- Co₁₂Li₁₉C₂ [Cmmm, orthorhombic]: a learned potential, on a structure that the potential relaxed and DFT didn't mean atomic volume of the structure optimised with a machine-learned potential and not with DFT 15.73 Å³ per atom, formation energy from a machine-learning potential on its own relaxed structure without DFT relaxation 0.035 eV/atom, MLIP energy above competing phases (MLIP-relaxed structure, no DFT relaxation) 51 meV atom⁻¹
- TaTiO₄ [I4₁/a, tetragonal]: r2SCAN+U spin-spiral energy gain over the lowest collinear state 0.8 meV per magnetic atom, spin-spiral rotation angle per unit length 278 ° per nm, spin-spiral period length 2π/q 13 Å, angular deviation δθ from collinearity for the nearest twisted spin pair in the magnetic spiral 43 degrees